Calculated properties

## UTcC2 (Pnma), (001) surface, 5.5 Å film
r2SCAN+D3(BJ) results
E_vac − EF: 4.82 eV

## tetragonal CaMnIrGe₂ (I-4m2), (100) slab, 6.0 Å film
r2SCAN+rVV10 results
E_vac − EF: 3.92 eV

## orthorhombic Ru₅Ir₆Co (Immm), (001) slab, 5.7 Å film
r²SCAN results
remark: doubtful
E_vac − EF: 5.12 eV

## hexagonal SrIrZn₂ (P6₃/mmc), (10-10) slab, 7.4 Å film
MGGAC results
E_vac − EF: 3.45 eV

## tetragonal Ti₅ZnSb₂ (I4/mcm), (101) slab, 9.2 Å film
GGA-PBEsol results
E_vac − EF: 3.84 eV

## RuIr4 (I4/m), (100) surface, 15.1 Å film
r²SCAN results
E_vac − EF: 5.11 eV

## Ti5WGe2Si2 (Cmmm), (100) surface, 3.5 Å film
HSE results
E_vac − EF: 3.92 eV

## hexagonal BaTiBi₃ (P6₃/mmc), (10-10) slab, 13.0 Å film
GGA-PBEsol results
E_vac − EF: 3.69 eV